Calculated properties

Experimentally, Al2O3 (phase not stated) has a band gap of 8.8 eV. When Al₂O₃ [Pnnm] is calculated with DFT (r2SCAN), the computed band gap is 4.12 eV.

We ran hybrid DFT (HSE06) on Tl3Ce2PuS6 [C2/m] and found that its computed band gap is 2.52 eV.

We ran DFT (r2SCAN) on Al₅PdTi₄ [P4/mmm] and found that its computed band gap is 0.00 eV.

We ran DFT (r2SCAN) on Cm(CN2)F [Cmcm] and found that its computed band gap is 3.16 eV.